Simulation summary

compound; symmetry; system; measured; method; remark; result
ZnI3; C2; (010) surface; -; r2SCAN meta-GGA; -; surface energy σ 0.1 J/m2
Cr2 Mg1 O4; Fd-3m, no. 227; temperature: 300; -; Boltzmann equation in r2SCAN; without scattering by spins; "directionally averaged lattice thermal conductivity κ_L at 300 K from the r2SCAN phonon BTE 54.88 W m⁻¹ K⁻¹; minimum principal component of κ_ph(300 K) from the BTE at the r²SCAN level 54.88 W m⁻¹ K⁻¹; ratio of maximum to minimum directional lattice thermal conductivity at 300 K from the Boltzmann transport equation with the r2SCAN functional 1.00"
Mo4RuAl6B4; Immm; spin-orbit: if heavy; -; phonons alone in r2SCAN, at 300 K; -; "intrinsic (phonon-limited) resistivity ρ_e-ph at T = 300 K (r²SCAN plus SOC correction, if any) 30.26 μΩ·cm; electron MFP at 300 K (r²SCAN, incl. SOC correction if any) 11.7 nm"
B2 Ga1 Li1 O5; Ima2, no. 46; -; -; r2SCAN meta-GGA; -; "mass per unit volume 3.84 g/cc; signed distance to the hull of all other phases (positive above) 88 meV/atom; crystal binding energy relative to isolated atoms 5.81 eV per atom"
Mg2 N3 Ta1; Cmc2_1, no. 36; -; -; DFT (PBEsol); -; "rigidity modulus 48 GPa; Young's modulus 128 GPa"
N2 Sn1 Zn1; P-4m2, no. 115; -; -; r2SCAN+rVV10; -; "rigidity modulus 71 GPa; Young's modulus 184 GPa"
F3 N1; I-43m, no. 217; -; -; r2SCAN+rVV10; -; mean atomic volume 14 Å^3/atom
Dy9 H11 S8; R-3m, no. 166; -; -; r2SCAN+rVV10; 4f levels left out; theoretical bandgap 2.3 eV
B1 Ge1 O3; P2_1/c, no. 14; -; -; HSE06, of the electrons alone, at long wavelengths; -; "birefringence Δn 0.116; refractive index n 1.571"
Co4 S3 Sb6 Sn3(10-11) surface; R-3, no. 148; no spin; -; r2SCAN meta-GGA; -; surface energy σ 0.8 J/m2
Cu2 Mg1 O4; I4_1/amd, no. 141; -; -; r2SCAN+U; -; mean atomic volume 11 Å^3/atom
B2 Ni1 Ta1; Pnma, no. 62; -; -; Meep, on r2SCAN; -; "contrast for dense lines and spaces on the mask 96.6 %; mask ΔBF between two pitches 5.8 nm"
N6 Ta3 Y1; P2_1/m, no. 11; -; -; r2SCAN meta-GGA; -; magnetic moment 0.0 μ_B/atom
Li1 S2 V1; C2/m, no. 12; -; -; r2SCAN meta-GGA; -; magnetic moment 0.0 μ_B/atom
P6 Pd1 Pt2; Pbca, no. 61; -; -; AMSET (on r2SCAN's bands); -; "μ_e in the photodiode 436.9 cm² V⁻¹ s⁻¹; mobility μ_p of holes in the photodiode material 1259.6 cm² V⁻¹ s⁻¹"
K2 Na1 S2 Se2 Ta1; Fmm2, no. 42; -; -; r2SCAN+rVV10; -; "mass per unit volume 3.78 g/cc; crystal binding energy relative to isolated atoms 4.19 eV per atom"
As8 Se3 Si6; P31m, no. 157; -; -; r2SCAN+D4; -; E_f -0.2 eV per atom
Ca2 Pb1 Se4 Sr1; P4/mmm, no. 123; -; -; r2SCAN meta-GGA; -; mean atomic volume 28 Å^3/atom
Ga2 Hf1 Zn1(211) surface; P4/mmm, no. 123; -; -; DFT (PBEsol); -; surface energy σ 1.6 J/m2
β-cristobalite SiO2; I-42d, no. 122; -; SiO2 (α quartz, P3121): formation enthalpy -911 kJ/mol, or -3.15 eV/atom (298.15 K); HSE06 hybrid DFT; -; E_f -2.9 eV per atom
Pt1 Sn1 Zn1; F-43m, no. 216; -; -; r2SCAN meta-GGA; -; "hyperbolic bandwidth 0.00 eV; C* (CIE L*C*h) 39; CIE L* 88; CIE a* -1; b* 39; lowest plasma energy ħω_p over all polarisations 8.10 eV"
Ba2 La2 Mg1 O12 Ti3; R-3, no. 148; -; -; r2SCAN meta-GGA; -; theoretical direct band gap 2.93 eV
hexagonal HfB2; -; -; bulk modulus 222 GPa; r2SCAN+rVV10; -; K_0 260 GPa
As2 Si1 Zn1; Pna2_1, no. 33; -; As2 Si1 Zn1 (I-42d): formation enthalpy -0.241 eV/atom; r2SCAN+rVV10; -; E_f -0.3 eV per atom